Simulation summary

Crystal; Space group; Case; Theory; Remark; Result
L12 TiPt3; Pm-3m; -0.5% biaxial strain in the (110) plane; PBE; -; computed band gap Eg 0.0 eV
Li2H6SeSO10; P1, No. 1; -; r2SCAN+D3(BJ)-ATM; doubtful: this method may have relaxed the cell to another structure than the given one; computed minimum direct energy gap 4.834 eV